Calculations on a regular Ga–O bond near the Al2O3/GaN(0001) interface (0.1 Å into the amorphous Al2O3 from interface 1, the Ga face, (0001), of GaN against Al2O3, total charge 0, reaction: among the atoms of Ga-O + HF, a step that breaks Ga-O, Al-F, O-H and Al-F and forms Ga-F, O-H, O-Al and O-Al) with r2SCAN (remark: one path at one site in one model; a more direct path may be much lower; not checked against measurements) yield an energy of the transition state relative to the neutral site alone and HF in the gas of 0.94 eV.
With r²SCAN molecular dynamics, we obtain for the recoil ejection of TiO from the surface of initially clean TiN(100) with 8.4/nm² of its N exchanged for O (one trajectory at a recoil energy of 10.32 eV, collective outward-normal kick to TiO including bridging ligands, 2 Ti-N, 2 Ti-O and 4 O-Ti surface bonds, Ti 0.36 Å below the highest atom, 0.71 nm² cell, 0 K) a gain in potential energy (at 110.12 fs) of 7.93 eV, a gain in potential energy (at 149.42 fs) of 8.22 eV and a gain in potential energy (at 197.08 fs) of 7.87 eV.
With HSE06 on r²SCAN+rVV10 geometries, we obtain for monolayer PtSe2 on a polar monolayer of CuBiP2S6 (√3×√3 on 1×1 cells, rotated by 30°, the polar layer strained to fit, the polar layer's dipole away from PtSe2, which lies on its side without the Cu) (remark: not checked against measurements) a valence band maximum relative to the vacuum above (at Γ in the supercell's folded zone) of -6.102 eV, a share of the valence band maximum on layer 1 from the bottom of 0.00 %, a share of the valence band maximum on layer 2 from the bottom of 100 %, a conduction band minimum relative to the vacuum above (at 0.71 of the way from Γ to K in the supercell's folded zone) of -4.190 eV, a share of the conduction band minimum on layer 1 from the bottom of 10 % and a share of the conduction band minimum on layer 2 from the bottom of 90 %.
With PBEsol, we obtain for the band of the bend of CH bonded to two C and Hf (the 6th highest in wavenumber of 6 such; 6 modes per cell) at the reacting site before the step O-Hf(C5H5)2Cl* + H2O → O-Hf(C5H5)2(OH)* + HCl (earlier: HfCp2Cl2 binds at O-H and loses Cl as HCl) on hydroxylated (101) face of α-cristobalite SiO2 with 4.9 OH nm⁻² present as single silanols (1.6 nm² per periodic cell) (remark: such values missed their lab check in r2SCAN+rVV10) a harmonic wavenumber (intensity-weighted mean) of 812 cm-1.
Calculations on an In atom (with a share of the trapped electrons; neighbours O at 2.09, 2.12, 2.27 and 2.54 Å; nearest metal Zn at 2.54 Å; 5.04 Å from the defect) at interstitial H (charge -1; as a hydroxyl; nearest metals Zn at 2.3 Å, Zn at 2.4 Å, Zn at 2.5 Å, Zn at 2.6 Å and In at 2.8 Å) in amorphous oxide with a metal composition of In:Ga:Zn = 2:1:3 with r2SCAN (remark: not checked against measurements; a learned potential made the glass; metals trap two of the electrons, and in HSE06 such forms are almost never as stable as charge +1; includes a lasting rearrangement of the glass; without the cell's charged background, about 0.2 eV higher per unit of positive charge; with the core hole its sign may differ) yield an initial-state In 1s binding-energy shift (relative to its element's mean in the defect-free film) of 0.05 eV and an initial-state In 1s binding-energy shift (relative to the same atom without the defect) of -0.06 eV.
With PBE0-D4//rev-vdW-DF2, we obtain for solid Hf(C6H10NO)2(NEt2)2 (C6H10NO has SMILES CN=C(C)C=C(C)[O-]) (hypothetical molecular crystal built by substitution into the Zr analogue's structure, C2/c, 2 f.u. per primitive cell) (remark: the same calculation in rev-vdW-DF2 missed its lab check on differences between like compounds; melting and decomposition are ignored; this method overstates metal-organics' vapor pressures, on average over tenfold) a log10 of the vapor pressure in Pa (25 °C) of -0.5, a log10 of the vapor pressure in Pa (100 °C) of 3.3, a log10 of the vapor pressure in Pa (150 °C) of 5.1, a log10 of the vapor pressure in Pa (200 °C) of 6.5 and a sublimation temperature at a vapor pressure of 1 Torr of 345 K.
With PBEsol ΔSCF on r²SCAN+rVV10 geometries, we obtain for a surface Ni atom (bonded to 9 Ni, and to C and Mo of the adsorbate; 0.1 Å above the adsorbate-free surface's top heavy atom; one of 2 alike) beside reacted Mo(CO)6 (split into C5MoO5 (on Ni) and CO (on Ni)) on pristine Ni(111) (θ = 1.20 nm⁻²) (remark: its lab check passed, but had no case like this; other products may be lower; about the mean of a spin-split line) a core-level Ni 2p3/2 binding-energy shift (relative to the substrate's own line) of -0.22 eV.
With r²SCAN+rVV10, we obtain for a C atom (bonded to H, O and 2 C) of intact adsorbed iPrOH on In0.5Ga0.5As(110) (clean surface) (θ = 0.69 nm⁻²) (remark: the alloy is an ordered stand-in) a bond length C-H of 1.09 Å, a bond length C-O of 1.46 Å, a bond length C-C of 1.51 Å and a height above the adsorbate-free surface's top heavy atom of 2.3 Å.